Simulation summary

bare Mo(110) versus amorphous Si3N4 with 4.3 NH2 and 4.3 NH per nm², initial uptake of Mo(CO)6 with no inhibitor, P_prec = 10 Pa
functional: transition-state theory on optB88-vdW//r2SCAN+rVV10 (no better than guessing on published processes)
remark: r2SCAN+rVV10 missed its lab check on sticking probabilities; first steps on ideal surfaces, not a film's selectivity; one patch of a glass that a learned potential made; the slab has a lower form; this approach missed its lab check on selectivity; uptake on Mo(110) may be too high
log10 of the uptake rate ratio of Mo(110) to Si3N4 at 150 °C: 10.4
log10 of the uptake rate ratio of Mo(110) to Si3N4 at 250 °C: 9.2
log10 of the uptake rate ratio of Mo(110) to Si3N4 at 350 °C: 8.4